First-principles data

crystal	symmetry	theory	energy relative to the composition-weighted average of BaAl2S4 and PbAl2S4 in their P4/nbm forms [meV/atom]
BaPbAl4S8	#89	HSE06 hybrid DFT	4.748